We ran r²SCAN+rVV10 on a Cl atom (in Cl3Si; bonded to Si; one of 2 alike) of reacted SiHCl3 (split into Cl3Si (on Pt) and H (on Pt)) on bare Pt(111) (coverage 0.94 per nm²) (remark: other products may be lower) and found that its bond length Cl-Si is 2.05 Å and its height above the adsorbate-free surface's top heavy atom is 3.4 Å.
We ran r²SCAN+rVV10 on a Cl atom (in Cl3Si; bonded to Si, and to Al of the surface; one of 2 alike) of the adsorbed product of the step SiCl3* → SiCl2* + Cl* (earlier: Si2Cl6 dissociates at its bond to SiCl3; SiCl3 = trichlorosilyl) on bare alpha-Al2O3 (0001) (adsorbed at a surface density of 0.73 × 10¹⁴ per cm²) (remark: the product may have lower forms) and found that its bond length Cl-Si is 2.40 Å, its bond length Cl-Al (to the surface) is 2.28 Å and its height above the adsorbate-free surface's top heavy atom is 2.6 Å.
When a Cl atom (in C2H6ClSi; bonded to Si; accepting an H bond from O) of reacted SiMe2Cl2 (split into C2H6ClSi (on O) and Cl (on Hf)) on OH-terminated amorphous HfO2 (6.7 OH nm⁻²) (adsorbed at a surface density of 0.84 × 10¹⁴ per cm²) is calculated with r²SCAN+rVV10 (remark: one small patch, and a learned potential made the glass; other products may be lower), the bond length Cl-Si is 2.12 Å, the hydrogen-bond length from H to its acceptor (accepted from O) is 2.49 Å and the height above the adsorbate-free surface's top heavy atom is 1.8 Å.